DFT results

## K<sub>2</sub>TiF<sub>5</sub> [Immm]
GGA-PBEsol results
longitudinal sound speed in the polycrystalline material: 4.851 km s⁻¹
transverse sound velocity v<sub>t</sub> of the polycrystalline aggregate: 2.585 km s⁻¹
θ<sub>D</sub> from the mean sound velocity: 335.7 K

## RuCo<sub>2</sub>Ni<sub>3</sub>Al<sub>6</sub> [Pmm2]
GGA-PBEsol results
longitudinal sound speed in the polycrystalline material: 6.965 km s⁻¹
transverse sound velocity v<sub>t</sub> of the polycrystalline aggregate: 3.877 km s⁻¹
θ<sub>D</sub> from the mean sound velocity: 563.7 K